Simulation summary

At the DFT (r2SCAN) level, tetragonal perovskite O3PbV (+0.8% biaxial strain in the (110) plane) shows a net spin moment of 0.20 μB/atom.